First-principles data

With HSE06, we obtain for a carbon vacancy near the interface of SiO2 with the two polar faces of 4H-SiC in model 3 (5.8 Å inside 4H-SiC from interface 2, where its C face (000-1) meets SiO2, site bonded to 4 Si) (remark: one site in one model; this method missed its lab check) an E(+1/0) − EV, with EV of amorphous SiO2 of 4.29 eV, a conduction band minimum of amorphous SiO2 minus the (+1/0) charge transition level of 3.18 eV, a (0/-2) charge transition level above the VBM of 4H-SiC of 2.79 eV, a 0/-2 charge-transition level with respect to the 4H-SiC CBM, positive below it of 0.35 eV, an E(0/-2) − EV, with EV of amorphous SiO2 of 5.51 eV and a conduction band minimum of amorphous SiO2 minus the (0/-2) charge transition level of 1.96 eV.